Computed values

[r2SCAN meta-GGA] LaSi2/CdZnTe2(110) contact: interface energy = -0.149 J/m²